We ran rev-vdW-DF2//r²SCAN+rVV10 on SiCl4 adsorbed on unpassivated, adsorbate-free p(2x2) Ge(100) with asymmetric surface dimers (1.28 nm² cell) (remark: this method missed its lab check on desorption) and found that its energy change on adsorption of the intact molecule (negative if bound) is -0.39 eV.